DFT results

Within PBEsol, Ge_{Si} (site 1 of 2) in Hf2NiSi3 (space group Fmmm, orthorhombic) (1-in-18 replacement) is found to have a substitution energy of 0.64 eV.
Within HISS, the Sc4RhPd2Ga (10-10) surface (space group R-3m, rhombohedral) (slab thickness = 5.3 Å) is found to have a workfunction of 3.34 eV.
Mo_{Ti} in Heusler TiPd2Al (1-in-8 replacement) was studied in SevenNet-l3i5 (machine-learned potential), where its substitution energy equals 1.99 eV.
Ni7PdCu2Ag2 (space group P1, triclinic) was studied in r2SCAN, where its DOS near EF (about ±0.4 eV) equals 0.997 states/eV per atom, its spin polarisation in the vicinity of the Fermi level equals -67.88 % and its largest local spin magnetic moment μ_spin equals 0.690 Bohr magnetons.
W2SSeTe2 (space group P3m1) was studied in r2SCAN+rVV10, where its length of lattice vector a equals 3.379 Å and its unit-cell parameter c equals 13.57 Å.
Within PBEsol, a neutral Sb interstitial in InAl5As5Sb (space group Pm) (24-atom cell) is found to have a theoretical E_LUMO − E_HOMO of 0.000 eV.
Within PET-OMAD-S (machine-learned potential), the RbK2Cl3 (010) surface (space group Immm, orthorhombic) (slab thickness = 6.4 Å) is found to have a surface formation energy of 0.12 J m⁻².
La_{Sr} in Sr2Cu4GeAs3 (space group C222, orthorhombic) (1-in-6 replacement) was studied in HISS, where its DOS near EF (about ±0.4 eV) equals 0.217 states/eV per atom.
Zr3O2 (space group R-3c, rhombohedral) was studied in r2SCAN, where its E_form equals -2.30 eV atom⁻¹.
Within HSE06, the CsSrBiBr6 (11-20) surface (space group P312, trigonal) (slab thickness = 11.5 Å) is found to have an E_vac − E_CBM of 3.52 eV.
In_{Ir} in A15 Mo3Ir (1-in-8 replacement) was studied in SCAN+rVV10, where its substitution energy equals 1.49 eV.
the Sc4SbTe3 (100) surface (space group I4/mmm, tetragonal) (slab thickness = 11.6 Å) was studied in LDA, where its workfunction equals 3.89 eV.
V_{N}[0] in Zr6NO (space group R-3, rhombohedral) (32-atom supercell) was studied in HSEsol, where its DOS near EF (about ±0.4 eV) equals 0.431 states/eV per atom.
Within LDA, ScCu2Si (space group Cmcm, orthorhombic) (remark: doubtful: it includes the strain energy of another functional's geometry) is found to have an E_form of -0.49 eV atom⁻¹.
Y5AgZn2 (space group Fmmm, orthorhombic) was studied in r2SCAN, where its length of lattice vector a equals 10.43 Å, its b lattice parameter equals 10.43 Å and its unit-cell parameter c equals 15.31 Å.
A neutral Cu-on-Al antisite (site 1 of 7) in Pt4CuAl7 (space group R3m) (48-atom cell) was studied in HSE06, where its DOS near EF (about ±0.4 eV) equals 0.324 states/eV per atom.